First-principles data

SrLaPt₂P₂ (space group P6₃/mmc, No. 194), neutral lanthanum-on-platinum antisite, supercell of 48 atoms / PBEsol / electronic DOS in a window of about ±0.4 eV centered on the Fermi energy 0.372 states/eV per atom